With DFT (r2SCAN), we obtain for Ti substitution for Hf at the (110) twin boundary in m-HfO2 (substituting on the most open Hf site, charge 0, one solute atom per 1.15 nm²) (remark: not checked against measurements) an E_seg vs. substitutional solute in bulk HfO2 (E_seg < 0: segregation favored) of -0.36 eV.